{"formula": "ruthenium at the Σ5 (210)[001] symmetric tilt grain boundary in bcc tungsten", "case": "most energetically favourable site, 1 impurity atom per 0.90 nm²", "xc": "r²SCAN", "d_min(Ru-W) at the Ru solute [Å]": 2.51, "Ru solute charge from Bader analysis [e]": -0.88, "site volume of the Ru solute from Voronoi tessellation [Å^3]": 15.3}